At the r²SCAN+rVV10 level, the reaction MeSH → CH3S* + H* (by C-H scission; MeSH = methanethiol) on clean Ru(0001) (1.01 nm² supercell) shows an atoms-in-molecules (AIM) charge of the reacting C atom at the transition state of -0.24 e and an atoms-in-molecules (AIM) charge of the reacting H atom at the transition state of 0.01 e. At the r²SCAN molecular dynamics level, the recoil ejection of SiH3 from the surface of Si(111), with one H on each top Si atom, then modified (added H: 5.2 per nm²) (single trajectory, recoil energy 3.931 eV, whole SiH3 group kicked along the outward surface normal, 1 Si–Si bond to the surface, group's Si atom 0.55 Å below the topmost atom, 1.15 nm² cell, 0 K) shows a SiH3 height at 10.56 fs relative to its initial position of 0.50 angstrom, a SiH3 height at 23.3 fs relative to its initial position of 1.02 angstrom, a SiH3 height at 38.7 fs relative to its initial position of 1.52 angstrom, a SiH3 height at 58.5 fs relative to its initial position of 2.00 angstrom and a SiH3 height at 87.1 fs relative to its initial position of 2.50 angstrom. At the PBE0-D3(BJ) level, the gas-phase reaction AlMe2F → AlMeF + Me (remark: not checked against measurements) shows a BDE at 298 K of 334.9 kJ/mol and a reaction entropy at 298 K and 1 bar of 144 J/(mol K). According to PBE0-D3(BJ) on r²SCAN+rVV10 geometries, one Ar atom in amorphous Si4O5N2 (at one cell's bottleneck, in a ring of 6 Si, 1 N and 5 O atoms, centred 1.97 Å from the nearest atom of the undisturbed glass, closest contact Ar to O 2.54 Å) (remark: not checked against measurements; a learned potential made the glass) has an activation energy for permeation, from the gas phase to the top of the easiest path through the glass of 2.24 eV and a migration barrier from the lowest-energy site to the highest saddle point on the most favorable path through the glass of 2.48 eV. According to PBE0-D3(BJ)//ωB97X-D3(BJ), the gas-phase dissociative ionization e⁻ + SiCl3(NHtBu) → SiCl3 + NHtBu⁺ (rearranged) + 2 e⁻ (remark: not checked against measurements) has a thermochemical onset at 0 K of 9.22 eV. At the HSE06 on r²SCAN geometries level, a Zn atom (bonded to 4 O at 1.92 to 2.01 Å) in amorphous InGaZnO4 (defect-free, quenched sample 3) (remark: such values missed their lab check; a learned potential made the glass) shows a zinc-67 quadrupolar coupling C_Q of 29.6 MHz. According to harmonic transition-state theory on r²SCAN+rVV10//rev-vdW-DF2, SiHCH3* dissociation into CH3* and SiH* on the Ni/Si-terminated NiSi(111) surface (remark: the same calculation in rev-vdW-DF2 missed its lab check on barriers) has a log10 of the forward rate coefficient in s⁻¹ at 200 °C of 3.2, a log10 of the forward rate coefficient in s⁻¹ at 300 °C of 4.8, a log10 of the forward rate coefficient in s⁻¹ at 400 °C of 5.9 and a log10 of the reverse reaction rate per site in s⁻¹ at unit coverages and 300 °C of -5.2. According to r2SCAN meta-GGA, B-doped SiGe (F-43m, 3.7×10²⁰ cm⁻³, 1.56% of Ge sites substituted) (ordered alloy, periodic dopants in charge state q = 0, undoped lattice parameters from r2SCAN) (remark: the same calculation in HSE06 missed its lab check) has a spin-orbit correction to the optical mass of the rigid-band host at equal hole concentration of 14 %. According to optB88-vdW//rev-vdW-DF2, the surface reaction Al(N(CH3)2)3Cl(ads) → Al(N(CH3)2)3(ads) + Cl(ads) on CoAl(110) with mixed Al/Co termination (remark: the same calculation in rev-vdW-DF2 missed its lab check) has a barrier height from the adsorbed reactant to the transition state of 0.54 eV. At the r²SCAN+rVV10 level, the reaction F(g) → F(surface) on TiN(100) + 11.2 F/nm² (adsorbed on the bare surface) (0.71 nm² surface cell) (remark: not checked against measurements; the slab may be too thin) shows a mean energy of reaction for building up this coverage from zero of -5.18 eV. According to a mean-field microkinetic model on rev-vdW-DF2 (worse than guessing on published processes), the thermal ALD cycle RhH(CO)4 / purge / O3 / purge for Rh on Rh(111) (doses: 10 Pa for 2 s then 100 Pa for 10 s, with 5 s purges) (remark: this model missed its lab check; the model has no sink for the precursor's carbon, so any that stays limits growth; unlimited, CVD-like growth from an endless supply of gas) has a net Rh growth per cycle at 100 °C of 11 atoms/nm², a net Rh growth per cycle at 200 °C of 5200 atoms/nm², a net Rh growth per cycle at 300 °C of 150000 atoms/nm² and a net Rh growth per cycle at 400 °C of 140000 atoms/nm². According to G0W0 from r²SCAN + r²SCAN relaxation energies, interstitial P in rutile MgF2 (space group P42/mnm) (remark: a lower state may be missing; an unsure finite-size correction; the host's gap may be too narrow; not converged with the cell's size; not checked against measurements) has an ε(5+/3+) − Ev of 3.89 eV, an ε(3+/2+) − Ev of 5.56 eV and an ε(2+/+) − Ev of 6.29 eV. According to a collision-limit estimate on ωB97M(2)//PBE0-D3(BJ) with Lindemann falloff, the gas-phase reaction Al(Me-amd)I2 → AlI2 + Me-amd (Me-amd: N,N'-dimethylacetamidinate) (remark: not checked against measurements) has a log10 of the upper-bound rate coefficient in s⁻¹ (300 °C, 100 Pa N2 buffer gas) of -26.3. According to HSE06 ΔSCF on r²SCAN+rVV10 geometries, a C atom (in C9H24HfN3; bonded to 3 H and N; C-N 1.48 Å; one of 2 alike) of the adsorbed product of the step Hf(NEtMe)4 → Hf(NEtMe)3* + NEtMe* on clean monoclinic HfO2(-111) slab (0.76 nm⁻² coverage) (remark: its lab check passed, but had no case like this; the product may have lower forms) has a C 1s core-electron binding energy (CEBE) from the adsorbate-free substrate's vacuum level on a scale anchored to one measured line of 290.78 eV. At the harmonic transition-state theory on RPBE//rev-vdW-DF2 level, SiCl3F* → SiCl3* + F* on the Si-terminated C54-TiSi2(111) surface (remark: DFT didn't follow the whole path) shows a log10 of the reverse reaction rate per site in s⁻¹ at unit coverages and 300 °C of 2.5 and a log10 of the reactive sticking coefficient at 300 °C of -14.9. At the r²SCAN+rVV10 on r²SCAN geometries level, an extra Co atom in organosilicate low-k glass (SiCOH) with one methyl group bonded to each Si (+1 charge state, Fermi level at the middle of the gap, averaged over supercells using the most stable site in each) (remark: not checked against measurements; the glass is a bond-switching model) shows an incorporation energy with respect to bulk Co of 2.82 eV and an E_sol (ref. free Co atom) of -2.07 eV. According to transition-state theory on HSE06-D3(BJ)//r²SCAN+rVV10, SiH3Cl adsorbed on dried amorphous SiO2, with strained, exposed Si and 1.4 free OH per nm² (1.45 nm² cell) (remark: not checked against measurements; one patch of a glass that a learned potential made; the slab has a lower form) has an activation energy of non-dissociative desorption at 250 °C (Arrhenius) of 0.43 eV, a 150 °C rate constant for desorption as the intact molecule, as log10(k/s⁻¹) of 10.6, a 250 °C rate constant for desorption as the intact molecule, as log10(k/s⁻¹) of 11.6, a 350 °C rate constant for desorption as the intact molecule, as log10(k/s⁻¹) of 12.2 and a 450 °C rate constant for desorption as the intact molecule, as log10(k/s⁻¹) of 12.7. At the r²SCAN+rVV10//rev-vdW-DF2 level, the elementary step *Al(CH3)3Cl + *MoCl3 → *Al(CH3)2Cl + *Mo(CH3)Cl3 on the Mo(111) surface (remark: this method puts whole depositions too far uphill) shows a ΔrE for separately adsorbed species of -1.16 eV. At the r²SCAN+rVV10//rev-vdW-DF2 level, the Ir(CH2CHCH2)3* + H* → Ir(CH2CHCH2)2* + CH3CHCH2* step on the (211) surface of Ir (remark: this method puts whole depositions too far uphill) shows a ΔrE for separately adsorbed species of -0.51 eV. According to DFT (PBEsol), Mg-substituted polar orthorhombic HfO2 with Mg on 3.12% of cation sites and 1.56% of the O sites vacant to compensate it ((001) film, -1% biaxial strain, Hf31MgO63 SQS cell, single domain, axis 1 = long axis, axis 3 ∥ P (fluorite reference)) (remark: not checked against measurements) has a second-order elastic constant C11 of 410 GPa, a second-order elastic constant C22 of 392 GPa, a second-order elastic constant C33 of 402 GPa, a second-order elastic constant C23 of 139 GPa, a second-order elastic constant C13 of 129 GPa and a second-order elastic constant C12 of 171 GPa. According to r2SCAN meta-GGA, the fcc Ir(111) / Pd3Si-terminated Fe2P-type Pd2Si(0001) junction (layers listed bottom to top, 16:3 commensurate supercell, up to 1.5% strain, close-packed directions misaligned by 21° between successive crystals) (remark: an idealized interface) has a Bader charge transfer per unit area, bottom Ir (positive when this Ir donates electrons) of -3.0 e/nm² and a net Bader charge per unit area on the top Pd2Si of 3.0 e/nm². At the HSE06 hybrid DFT level, the point defect Al(Si) in sinoite (Si2N2O) (0 charge state, S = 1/2, symmetry close to C1) shows a spin population summed over all Al atoms of -0.01 electrons, a spin population summed over all N atoms of 0.94 electrons, a spin population summed over all O atoms of 0.07 electrons and a spin population summed over all Si atoms of 0.00 electrons. According to scalar-relativistic r²SCAN, an isolated pair of neutral Sc and Te atoms (lowest electronic state found, spin-unrestricted) has a N↑ − N↓ at 1.3 Å separation of 3, a N↑ − N↓ at 1.5 Å separation of 3, a N↑ − N↓ at 1.6 Å separation of 1, a N↑ − N↓ at 1.8 Å separation of 1, a N↑ − N↓ at 2 Å separation of 1 and a N↑ − N↓ at 2.2 Å separation of 1. According to transition-state theory on rev-vdW-DF2//r²SCAN+rVV10, the reaction W(CO)6 → W(CO)5* + CO* on clean W(110) (surface cell area 1.13 nm², p = 10 Pa) (remark: this method missed its lab check on sticking probabilities; a lower path may exist; other bonds change too) has a log10 of the reverse rate constant in s⁻¹ at 250 °C of 5.1 and a log10 of the fraction of impinging molecules that react at 250 °C of 0.0. At the scalar-relativistic r²SCAN level, the Cr–Cs pair (neutral atoms, isolated) (lowest electronic state found, positive when Cs carries the partial positive charge) shows an electric dipole moment μ(r = 0.3 Å) of 0.78 D, an electric dipole moment μ(r = 0.35 Å) of 0.17 D, an electric dipole moment μ(r = 0.4 Å) of -2.56 D, an electric dipole moment μ(r = 0.45 Å) of -2.07 D, an electric dipole moment μ(r = 0.5 Å) of -2.18 D and an electric dipole moment μ(r = 0.6 Å) of -2.62 D. At the ωB97M-V//r²SCAN+rVV10 level, the reaction O-H* + IiPr → O* and (IiPr·H)* (IiPr = 1,3-diisopropylimidazol-2-ylidene) on non-crystalline Al2O3 with 7.2 surface OH groups per square nanometer (2.22 nm² supercell) (remark: not checked against measurements; one patch of a glass that a learned potential made; the path is probably at a poor site; the slab has a lower form) shows a reaction energy with the products still adsorbed, referenced to the separated reactants of -1.88 eV. According to r²SCAN+rVV10, Mg-substituted polar orthorhombic ZrO2 with Mg on 3.12% of cation sites and 1.56% of the O sites vacant to compensate it (coherent with the (111) plane of the polar phase at -1% biaxial strain, in its own most stable orientation, one SQS supercell (Zr31MgO63)) has an effective CN of Mg of 5.5, an average first-shell bond length of Mg of 2.097 angstrom, an effective CN of Zr of 6.7, an average first-shell bond length of Zr of 2.137 angstrom, an effective CN of O of 3.4 and an average first-shell bond length of O of 2.135 angstrom. At the ωB97M-V//ωB97X-D3(BJ) level, the pre-reactive complex for gas-phase ligand exchange between Al(CH3)2Cl and AlH(CH3)2 to form AlH(CH3)Cl and Al(CH3)3 (multiplicity = 1) (remark: not checked against measurements) shows an enthalpy change from the free reactants at 298 K of -133.9 kJ/mol. According to r2SCAN meta-GGA, Ge-doped m-ZrO2 (P21/c), 6.25 cat% Ge (coherent with the (111) plane of the polar phase at 0% biaxial strain, in its own most stable orientation, one SQS supercell (Zr30Ge2O64)) (remark: not checked against measurements; the monoclinic phase is strongly distorted) has an energy relative to the polar orthorhombic Pca2_1 film of 6.2 meV per formula unit. According to LC-ωPBE-D3(BJ)/SMD//B3LYP-D4, OH⁻ attack on a Si(OH)3-SnH3 cluster representing SiGeSn with Si–Sn bond rupture in aqueous medium (3 additional explicit water molecules, 1 M etchant, associative mechanism) (remark: this method missed its lab check) has a G_rel of the product complex (25 °C, reference: infinitely separated reactants) of -95.0 kJ/mol. According to ωB97M-V//PBE0-D3(BJ), the gas-phase reaction Sb(NEtMe)3 + NH3 → Sb(NH2)(NEtMe)2 + HNEtMe (remark: not checked against measurements) has a ΔH(298 K) of reaction of 4.9 kJ/mol, a Gibbs free energy of reaction at 298 K and 1 bar of -6 kJ/mol, a Gibbs free energy of reaction at 500 K and 1 bar of -16 kJ/mol and a Gibbs free energy of reaction at 700 K and 1 bar of -26 kJ/mol. According to DD-PBE0, nitrogen substituting for oxygen in amorphous gallium zinc oxide with Ga:Zn = 5:1 (at the position of a host O atom formerly bound to Ga (1.81 Å), Ga (1.87 Å) and Ga (1.96 Å)) (remark: a learned potential made the glass; not checked against measurements, and a related check on crystals missed; a single hole may be bound too weakly; one site in one model) has an effective correlation energy U of 0.15 eV.